DFT results

crystal & symmetry & system & method & result \\
\hline
cubic V$_4$SbSe$_8$ & F$\bar{4}$3m & (001)-oriented surface, 10.2 Å film & DFT-HSE06 & DOS within ~0.2 eV of E$_F$ 0.127 states/eV per atom; spin polarisation in the vicinity of the Fermi level 17.81 %; largest atomic spin magnetic moment 2.172 μ_B \\
Zr$_3$Pt$_3$ZnAl$_2$ & - & film, in (010) orientation,, about 12 Å thick ({10-10} on the underlying hexagonal axes), with Cu for the outermost Pt & DFT-HSE06 & DOS within ~0.2 eV of E$_F$ 0.475 states/eV per atom \\
hexagonal ZrAuGa & P$\bar{6}$m2 & - & DFT-PBEsol & DOS within ~0.2 eV of E$_F$ 0.372 states/eV per atom \\
CrIr$_4$ & - & film, in (110) orientation,, about 8 Å thick ({210} on the underlying cubic axes), with Co for the outermost Ir & SCAN+rVV10 & DOS within ~0.2 eV of E$_F$ 0.855 states/eV per atom; spin polarisation in the vicinity of the Fermi level 21.38 %; largest atomic spin magnetic moment 2.286 μ_B \\